DFT results

- the reaction CH3NHCCH2* → CH2CNHCH2* + H* on Ru(0001): rev-vdW-DF2 (remark: not checked against measurements) reaction energy relative to isolated adsorbed species, without coadsorbate interactions -0.20 eV
- loss of one I atom from adsorbed MoOI3 to the Mo(110) surface, leaving MoOI2* and I*, at a silicon precoverage of 14.3 atoms per nm², A = 1.12 nm²: optB88-vdW//rev-vdW-DF2 (remark: this method puts whole depositions too far uphill; the surface itself rearranges) reaction energy relative to isolated adsorbed species, without coadsorbate interactions 0.13 eV